Calculated properties

We ran PBEsol+Gutzwiller on potassium iron nickel arsenide (KFeNiAs2) in I-4m2, no. 119 and found that its mass enhancement in the Gutzwiller approximation is 1.28, its Sommerfeld constant per mole of formula units from the Gutzwiller method is 17.5 mJ/(mol K²) and its Gutzwiller rms local moment √⟨m_z²⟩ at the most magnetic site is 1.95 μB.